First-principles data

When an O atom (bonded to 3 In; 3.35 Å from the defect) at an O vacancy (charge +2; the missing O was bonded to 3 In; nearest metals In at 2.2 Å, In at 2.3 Å, In at 2.6 Å, Ga at 3.3 Å and Zn at 3.7 Å) in low-density amorphous InGaZnO$_{4}$ (4.75 g/cm³) is calculated with r2SCAN (remark: such values missed their lab check; a learned potential made the glass; includes a lasting rearrangement of the glass), the electric quadrupole coupling constant C_Q of the O-17 nucleus is 5.88 MHz and the quadrupole asymmetry parameter η is 0.81.